{"formula": "Cu8Al3", "sg": "C2/m", "case": "(100) surface, 4.0 Å film", "xc": "LDA", "remark": "doubtful: it includes the strain energy of another functional's geometry", "surface formation energy [J m⁻²]": 2.0}
{"formula": "ZnIn8", "sg": "I4/mmm", "case": "(1 0 1) face, film 8.2 angstroms in thickness", "xc": "r2SCAN", "remark": "doubtful: it includes the strain energy of another functional's geometry", "surface formation energy [J m⁻²]": 0.3}
{"formula": "Hf2N2O", "sg": "P21/m", "case": "(0 1 0) face, film 5.1 angstroms in thickness", "xc": "PBEsol", "surface formation energy [J m⁻²]": 2.2}
{"formula": "Hg3Zn2Te5", "sg": "C2", "case": "(1 0 0) face, film 5.0 angstroms in thickness", "xc": "optB88-vdW", "surface formation energy [J m⁻²]": 0.4}
{"formula": "PtCu3Zn", "sg": "C2/m", "case": "(0 0 1) face, film 16.5 angstroms in thickness", "xc": "PBEsol", "surface formation energy [J m⁻²]": 1.5}
{"formula": "BaPd2Sn2", "sg": "P4/nmm", "case": "(100) surface, 4.7 Å film", "xc": "HSE06", "remark": "doubtful: it includes the strain energy of another functional's geometry", "surface formation energy [J m⁻²]": 0.7}
{"formula": "InAlS2", "sg": "Ima2", "case": "(0 1 0) face, film 13.5 angstroms in thickness", "xc": "HSE06", "surface formation energy [J m⁻²]": 0.4}
{"formula": "BaVRuO6", "sg": "P312", "case": "(11-20) face, film 10.2 angstroms in thickness", "xc": "HSE12", "remark": "not the ground state; doubtful: it includes the strain energy of another functional's geometry", "surface formation energy [J m⁻²]": 0.3}
{"formula": "MgPb4S4Se", "sg": "Imm2", "case": "(1 0 0) face, film 8.1 angstroms in thickness", "xc": "r2SCAN", "surface formation energy [J m⁻²]": 0.4}
{"formula": "Cs2PbZn2S4", "sg": "C2/m", "case": "(0 1 0) face, film 6.1 angstroms in thickness", "xc": "PBEsol+D3(BJ)", "remark": "doubtful: it includes the strain energy of another functional's geometry", "surface formation energy [J m⁻²]": 0.7}
{"formula": "In4AlP4Sb", "sg": "I-4m2", "case": "(1 0 0) face, film 6.3 angstroms in thickness", "xc": "HSE06", "remark": "doubtful: it includes the strain energy of another functional's geometry", "surface formation energy [J m⁻²]": 0.7}
{"formula": "Mg2C", "sg": "Fm-3m", "case": "(1 1 0) face, film 7.7 angstroms in thickness", "xc": "PBEsol", "surface formation energy [J m⁻²]": 1.4}
{"formula": "NaBaHgBi", "sg": "F-43m", "case": "(1 1 0) face, film 11.3 angstroms in thickness", "xc": "r2SCAN", "surface formation energy [J m⁻²]": 0.4}
{"formula": "Ru2Ni3Al5", "sg": "Cmmm", "case": "(1 0 0) face, film 4.1 angstroms in thickness", "xc": "r2SCAN+rVV10", "remark": "doubtful: it includes the strain energy of another functional's geometry", "surface formation energy [J m⁻²]": 2.5}
{"formula": "Pt8Ag", "sg": "P-31m", "case": "(0001) face, film 20.4 angstroms in thickness", "xc": "MS1", "remark": "doubtful: it includes the strain energy of another functional's geometry", "surface formation energy [J m⁻²]": 1.7}
{"formula": "K3InBr4", "sg": "I4/mmm", "case": "(1 0 0) face, film 13.1 angstroms in thickness", "xc": "HSE03", "remark": "doubtful: it includes the strain energy of another functional's geometry", "surface formation energy [J m⁻²]": 0.1}
{"formula": "LiBeAs", "sg": "P63mc", "case": "(11-20) face, film 7.7 angstroms in thickness", "xc": "r2SCAN", "surface formation energy [J m⁻²]": 0.8}
{"formula": "MoP2", "sg": "Cmc21", "case": "(1 0 0) face, film 9.4 angstroms in thickness", "xc": "r2SCAN+rVV10", "surface formation energy [J m⁻²]": 2.7}
{"formula": "NbRh", "sg": "P21/m", "case": "(0 1 0) face, film 13.6 angstroms in thickness", "xc": "HSE06", "remark": "doubtful: it includes the strain energy of another functional's geometry", "surface formation energy [J m⁻²]": 2.5}
{"formula": "LaNiSb", "sg": "P63/mmc", "case": "(11-20) face, film 10.9 angstroms in thickness", "xc": "r2SCAN", "surface formation energy [J m⁻²]": 1.2}
{"formula": "AgAl", "sg": "Pmmn", "case": "(001) surface, 18.9 Å film", "xc": "PBEsol", "surface formation energy [J m⁻²]": 1.5}
{"formula": "YRh2Sn", "sg": "P63/mmc", "case": "(10-10) surface, 3.8 Å film", "xc": "r2SCAN+D3(BJ)", "surface formation energy [J m⁻²]": 2.0}
{"formula": "Ir8In", "sg": "I4/mmm", "case": "(1 0 0) face, film 8.2 angstroms in thickness", "xc": "MACE-MPA-0 (machine-learned potential)", "surface formation energy [J m⁻²]": 2.8}
{"formula": "wolframite-type GaTaO4", "case": "(0 1 0) face, film 5.6 angstroms in thickness", "xc": "r2SCAN", "remark": "doubtful: the cells may differ in a second way, such as a distortion that only some of them made, so their differences needn't come from the stated change", "surface formation energy [J m⁻²]": 0.8}